At the DFT (r2SCAN) level, the (001) orthorhombic NiBaGe surface (Cmce, no. 64) (15.4 Å slab) shows a ⟨dNN⟩ of 2.595 Å, a film thickness (nucleus to nucleus) of 14.10 Å and a shortest interatomic distance d_min of 2.202 Å.

At the DFT (PBEsol) level, a (11-20) film of KScSe2 (about 14 Å thick (on the ordered crystal's own axes), with Ag for the outermost K) shows a ⟨dNN⟩ of 2.737 Å, a geometric thickness (center to center of the outermost atoms) of 11.76 Å and a substituent–host nearest-neighbor distance in the film of 2.811 Å.

According to DFT (r2SCAN), the (010) orthorhombic copper germanium sulphide surface (Fdd2, no. 43) (5.6 Å slab) has a ⟨dNN⟩ of 2.220 Å, a film thickness (nucleus to nucleus) of 4.139 Å and a shortest interatomic distance d_min of 2.178 Å.

At the DFT (r2SCAN) level, the (110) cubic ZnRhScMg surface (F4̄3m, no. 216) (4.5 Å slab) shows a ⟨dNN⟩ of 2.557 Å, a film thickness (nucleus to nucleus) of 2.616 Å and a shortest interatomic distance d_min of 2.433 Å.

According to hybrid DFT (HSE06), the (100) orthorhombic calcium metastannate surface (11.4 Å slab) has a ⟨dNN⟩ of 2.073 Å, a film thickness (nucleus to nucleus) of 10.45 Å and a shortest interatomic distance d_min of 1.942 Å.

At the hybrid DFT (HSE06) level, the (100) tetragonal lanthanum orthovanadate surface (P4/nbm, no. 125) (5.7 Å slab) shows a ⟨dNN⟩ of 1.819 Å, a film thickness (nucleus to nucleus) of 4.719 Å and a shortest interatomic distance d_min of 1.673 Å.

According to DFT (PBEsol), the (11-20) surface of CoPdNi2 (R3m) (5.1 Å film) has a ⟨dNN⟩ of 2.391 Å, a film thickness (nucleus to nucleus) of 4.165 Å and a shortest interatomic distance d_min of 2.300 Å.

According to DFT (PBEsol), the (112̄0) trigonal Mn₆CN₂ surface (P3̄1m, no. 162) (9.4 Å slab) has a ⟨dNN⟩ of 1.892 Å, a film thickness (nucleus to nucleus) of 8.321 Å and a shortest interatomic distance d_min of 1.870 Å.

According to DFT (r2SCAN), the (010) orthorhombic Mo₄TaTi surface (Cmmm, no. 65) (9.5 Å slab) has a ⟨dNN⟩ of 2.659 Å, a film thickness (nucleus to nucleus) of 7.682 Å and a shortest interatomic distance d_min of 2.647 Å.

At the DFT (PBEsol) level, the (001) monoclinic VGe₂O₆ surface (C2/c, no. 15) (10.4 Å slab) shows a ⟨dNN⟩ of 1.745 Å, a film thickness (nucleus to nucleus) of 10.73 Å and a shortest interatomic distance d_min of 1.650 Å.

At the DFT (r2SCAN) level, the (100) surface of LaIrGa3 (I4mm) (4.3 Å film) shows a ⟨dNN⟩ of 2.574 Å, a film thickness (nucleus to nucleus) of 2.969 Å and a shortest interatomic distance d_min of 2.467 Å.

At the DFT (r2SCAN) level, the (010) surface of Mg2CdZnS4 (Cm) (6.0 Å film) shows a ⟨dNN⟩ of 2.358 Å, a film thickness (nucleus to nucleus) of 4.338 Å and a shortest interatomic distance d_min of 2.245 Å.